MS1 run on (100)-oriented Ti4Mo surface in I4/m, thickness t = 3.6 Å finished: calculated E_g = 0.00 eV
DFT (LDA) run on Pt3Au2, (0001)-cut slab, roughly 12 Å in thickness, a {111} face of the cubic parent, outermost platinum substituted with nickel finished: calculated E_g = 0.00 eV
DFT-r2SCAN run on 6H-SiC in P63mc finished: unit-cell parameter a = 3.079 angstrom, unit cell dimension c = 15.11 angstrom; vs measured: a = 3.081, c = 15.117 Å (6H, 297 K, Debye-Scherrer)
MS-PBEl run on Hf4GaAsN2 in P-6m2, neutral Hf interstitial, 32-atom cell, from the pure elements (remark: doubtful: it includes the strain energy of another functional's geometry) finished: E_form = 2.03 eV
DFT-HSE06 run on Mg2PN3 in Cmc21, Sb substituting for Mg, 12.5% Sb finished: unit-cell parameter a = 9.768 angstrom, b-axis lattice constant = 5.736 angstrom, unit cell dimension c = 4.835 angstrom, ⟨d_NN⟩ (dopant site, 4-fold coordination) = 2.438 angstrom, volume change per atom = 5.033 %
BLYP run on Ti3Ir4In in P4/mmm, In-site Hg (Hg(In)), 1 of 4 replaced (remark: doubtful: it includes the strain energy of another functional's geometry) finished: ΔE_sub = 0.46 eV
DFT (LDA) run on In2Ga6AsPSb6 in Imm2 (remark: doubtful: it includes the strain energy of another functional's geometry) finished: ΔH_f = -0.14 eV per atom
DD-RSH-CAM run on SrSe2 in C2/c, Se-site P (P(Se)), 1 of 16 replaced finished: calculated largest energy gap near the Fermi level = 1.311 eV, calculated energy of the lowest unoccupied state relative to the highest occupied state = 1.311 eV, total magnetic moment per cell = 1 Bohr magnetons, largest single-site spin moment (m_max) = 0.317 Bohr magnetons
DFT-r2SCAN run on ZrVO4F in C2/m finished: ΔH_f = -3.23 eV per atom
DFT-r2SCAN run on Mg2SSe in Pmmn finished: atomic volume = 18.9 Å³/atom
DFT (LDA) run on zinc selenide (ZnSe) in R-3m finished: effective mass of electrons = 0.18 mₑ; vs measured: ZnSe (cubic, F-43m): electron mass = 0.17 m_e
DFT-r2SCAN run on A15 triniobium tin in Pm-3n, Nb-site Na (Na(Nb)), 1 of 24 replaced finished: ΔE_sub = 1.84 eV
optPBE-vdW run on EuPtGe3 in I4mm, (100) surface, 8.9 Å film finished: electron work function = 4.30 eV
mBEEF run on Y25Sb5Se18Cl2 in P1, widely separated impurity pair finished: electronic DOS in a window of about ±0.4 eV centered on the Fermi energy = 0.472 states/eV per atom
r2SCAN0 run on hexagonal cadmium sulphide, Cd-site Ni (Ni(Cd)), 1 of 18 replaced (remark: doubtful) finished: calculated largest energy gap near the Fermi level = 3.073 eV, calculated energy of the lowest unoccupied state relative to the highest occupied state = 3.073 eV; vs measured: undoped CdS (P63mc): band gap = 2.4 eV (bulk)
DFT (LDA) run on Ni5GaSe8 in I-4m2, neutral Se vacancy (next to 4 Ni), 28-atom cell, from the pure elements (remark: doubtful: it includes the strain energy of another functional's geometry) finished: E_form = 2.07 eV
DFT-r2SCAN run on Zr4TiNbN6 in P3m1, N-site C (C(N)) (site 2 of 6), 1 of 24 replaced (remark: doubtful: the cells may differ in a second way, such as a distortion that only some of them made, so their differences needn't come from the stated change) finished: unit cell dimension c = 15.62 angstrom
r2SCAN+D3(BJ) run on Hf2VSnSe8 in P2/m (remark: not the ground state) finished: ΔH_f = -1.03 eV per atom
DFT-HSE06 run on MgHgGa2Al2S6Se2 in P1 finished: calculated E_g = 2.87 eV
r2SCAN+D4 run on BaAlP2O8 in P-3m1, Te substituting for P, 16.7% Te finished: electronic DOS in a window of about ±0.4 eV centered on the Fermi energy = 0.494 states/eV per atom
DFT-r2SCAN run on MgSc3Au2 in P4/mmm, neutral missing Sc atom (v(Sc)) (13-fold site), 54 atoms/cell finished: electronic DOS in a window of about ±0.4 eV centered on the Fermi energy = 0.747 states/eV per atom
SOGGA run on Pt4Ag2Se3S3 in P3m1 finished: atomic volume = 18.6 Å³/atom
r2SCAN+rVV10 run on (010)-oriented Sc3BiS6 surface in P21/m, thickness t = 3.8 Å finished: calculated minimum direct band gap = 2.496 eV
AM05 run on KNbO3 in Amm2, Ge substituting for Nb, 1 in 8 (remark: doubtful: the moment doesn't fit the electron count, so bands are partly filled on this k-mesh) finished: total magnetic moment per cell = 0.555 Bohr magnetons, largest single-site spin moment (m_max) = 0.057 Bohr magnetons